rutile SnO2 in P42/mnm, Hf on Sn's site, neutral, averaged over directions by HSE06 (partly with r2SCAN force constants) + T-matrix and Boltzmann transport (remark: the same calculation in r2SCAN missed its lab check) -> critical defect concentration for a 10% drop in κ$_{L}$ at 300 K 4.4e+19 per cm³, critical defect concentration for a 50% drop in κ$_{L}$ at 300 K 9e+20 per cm³
H-loss channel forming ZrH$_{2}$⁻ in DEA to gaseous ZrH$_{3}$ by PBE0-D3(BJ)//ωB97X-D3(BJ) (remark: not checked against measurements) -> thermochemical onset at 0 K 2.33 eV
freestanding corundum-type Al$_{2}$O$_{3}$ (α phase, R-3c) nanosheet with (0001) faces and a thickness of 8 cation layers, indexed on a 4.8 × 4.8 × 13.0 Å cell, with 3 H2O taken up on each face per 20 Å² cell by r2SCAN+rVV10 (remark: not checked against measurements) -> mean surface M–(μ_1-H$_{2}$O) distance 2.02 Å, mean Bader charge of surface μ_1-H$_{2}$O -0.06 e
wurtzite AlN, substitutional sodium on the aluminum site (NaAl), in its lowest form at each charge by DD-r2SCAN (remark: not checked against measurements) -> acceptor ionization energy (-/0) 1.92 eV, shift per unit pressure of the (0/-1) defect level measured from the valence band edge, E$_{T}$ − E$_{V}$ 0 meV/GPa, pressure coefficient of E$_{C}$ − ε(0/-1) 43 meV/GPa
Ir(CH$_{2}$CHCH)(CO)$_{3}$* → Ir(CO)$_{3}$* + CH$_{2}$CHCH* on Ir(111) by RPBE//rev-vdW-DF2 (remark: this method puts whole depositions too far uphill) -> reaction energy relative to isolated adsorbed species, without coadsorbate interactions -0.81 eV
the Σ3 (441)/(225)[1-10] asymmetric tilt grain boundary in fcc Au by r2SCAN meta-GGA (remark: not checked against measurements) -> ideal work of separation 1.89 J m-2
amorphous mixed oxide of indium, gallium and zinc in the atomic proportions 3:1:2, O atom (bonded to 1 In, 1 Ga and 2 Zn; 3.56 Å from the defect) at interstitial H (charge -1; as a hydroxyl; nearest metals Ga at 2.4 Å, In at 2.6 Å, Zn at 2.7 Å, In at 2.7 Å and In at 2.9 Å) by LAK on r2SCAN geometries (remark: such values missed their lab check; a learned potential made the glass; metals trap two of the electrons, and in HSE06 such forms are almost never as stable as charge +1; includes a lasting rearrangement of the glass) -> C_Q(¹⁷O) -2.07 MHz
second transition state in the aqueous cleavage of the Ge-Ge bond of GeF3-GeH3 (a cluster model of germanium) by HF, 3 further explicit waters, etchant at 1 mol/L, associative path; at this point: Ge-O forms, Ge-Ge breaks and H transfer by ωB97M-V/SMD//B3LYP-D4 -> Wiberg bond order (WBO) of the germanium–germanium bond to the leaving group 0.40, net atomic charge of the germanium centre from intrinsic atomic orbitals 1.68 e, IAO charge on the leaving Ge 0.28 e, Wiberg bond index of the forming Ge–O bond 0.39